DFT results

formula; case; theory; remark; ⁷¹Ga NMR quadrupolar coupling parameter C_Q [MHz]
amorphous InGaZnO4 of low density (5.24 g/cm³); "Ga atom (bonded to 4 O; 3.96 Å from the defect) at interstitial H (charge -1; as H on metal; nearest metals In at 1.8 Å, In at 1.9 Å, Zn at 2.6 Å, Ga at 2.8 Å and In at 3.4 Å)"; HSE06 on r²SCAN geometries; "such values missed their lab check; a learned potential made the glass; usually not the lowest form at this charge; includes a lasting rearrangement of the glass; the sign means little, as η is near 1"; -15.4